Calculated properties

Q: What does r²SCAN+rVV10 give for trigonal ordered Mg₀.₅Hg₀.₅Se₀.₅S₀.₅ (space group P3m1)?
A: The lattice contribution to the thermal conductivity along a at 300 K (Boltzmann transport, r2SCAN functional) is 2.38 W/(m·K), the lattice contribution to the thermal conductivity along b at 300 K (Boltzmann transport, r2SCAN meta-GGA) is 2.38 W/(m·K), the κL,c(300 K) from DFT (r2SCAN) + phonon BTE is 1.36 W/(m·K), the Λ50 at 300 K (phonon BTE, r2SCAN) is 11.2 nm, the mean κ_lat at 300 K with no phonon–isotope scattering (r2SCAN phonon BTE) is 2.07 W/(m·K) and the Γ_4ph/Γ_total of heat-carrying phonons at 300 K (r2SCAN, BTE) is 34.1 %.

Q: What does r2SCAN give for Mg2InPN4 (space group Pmn21)?
A: The lattice contribution to the thermal conductivity along a at 300 K (Boltzmann transport, r2SCAN functional) is 33.31 W/(m·K), the lattice contribution to the thermal conductivity along b at 300 K (Boltzmann transport, r2SCAN meta-GGA) is 25.17 W/(m·K), the κL,c(300 K) from DFT (r2SCAN) + phonon BTE is 31.98 W/(m·K), the Λ50 at 300 K (phonon BTE, r2SCAN) is 357.8 nm, the mean κ_lat at 300 K with no phonon–isotope scattering (r2SCAN phonon BTE) is 30.72 W/(m·K) and the Γ_4ph/Γ_total of heat-carrying phonons at 300 K (r2SCAN, BTE) is 2.1 %.